tetragonal Ti2FePd (P4/mmm, No. 123) by r2SCAN -> net spin moment 0.0 μ_B/atom
tetragonal Sc2Ni3PtSi4 (P-4m2, No. 115) by r2SCAN -> net spin moment 0.0 μ_B/atom
CrPo2 (Pnnm) by r²SCAN+rVV10 -> net spin moment 0.0 μ_B/atom
aubertite (CuAl(SO4)2Cl·14H2O) by r²SCAN+U+rVV10 -> net spin moment 0.0 μ_B/atom
Cu2(dobdc) (C8H2Cu2O6) by r²SCAN+rVV10 -> net spin moment 0.0 μ_B/atom
tetragonal PuV4N4 (I4/m, No. 87) by r2SCAN -> net spin moment 0.0 μ_B/atom
tetragonal U2CuSb4 (P-4m2, No. 115) by r2SCAN -> net spin moment 0.0 μ_B/atom
monoclinic Na2UHf2Te6 (C2/m, No. 12) by r²SCAN+rVV10 -> net spin moment 0.3 μ_B/atom
InCr4Se8 (F-43m) by r2SCAN -> net spin moment 0.8 μ_B/atom
tetragonal Ag2MgGaS4 (I-4, No. 82) by r2SCAN -> net spin moment 0.1 μ_B/atom
U3Ta2NbC6 (C2/m) by r2SCAN -> net spin moment 0.0 μ_B/atom
rhombohedral Na6NpO6 (R-3, No. 148) by r²SCAN+U -> net spin moment 0.1 μ_B/atom
monoclinic CeVCl6 (C2/m, No. 12) by r²SCAN+U+rVV10 -> net spin moment 0.4 μ_B/atom
monoclinic NaTl2US4 (P2/m, No. 10) by r²SCAN+rVV10 -> net spin moment 0.0 μ_B/atom
orthorhombic MoCrP2 (Imm2, No. 44) by r2SCAN -> net spin moment 0.0 μ_B/atom
monoclinic Ba8PdGa2 (C2/m, No. 12) by r²SCAN+rVV10 -> net spin moment 0.0 μ_B/atom
monoclinic Fe3OF5 (P2_1, No. 4) by r²SCAN+U -> net spin moment 0.0 μ_B/atom
tetragonal MnZrSnO6 (P4_2nm, No. 102) by r²SCAN+U -> net spin moment 0.0 μ_B/atom
monoclinic Ag2PdF8 (C2/m, No. 12) by r2SCAN -> net spin moment 0.0 μ_B/atom
rhombohedral LaCo12B6 (R-3m, No. 166) by r2SCAN -> net spin moment 0.5 μ_B/atom; vs measured: saturation moment per atom = 0.285 μB (4 K, at 2 T)
trigonal In3Cr2Br9 (P3m1, No. 156) by r²SCAN+U+rVV10 -> net spin moment 0.2 μ_B/atom
tetragonal Ca3PuS4 (P4/mmm, No. 123) by r2SCAN -> net spin moment 0.0 μ_B/atom
tetragonal FePt4 (I4/m, No. 87) by r2SCAN -> net spin moment 1.0 μ_B/atom
Cu2MnS3 (Fdd2) by r2SCAN -> net spin moment 0.5 μ_B/atom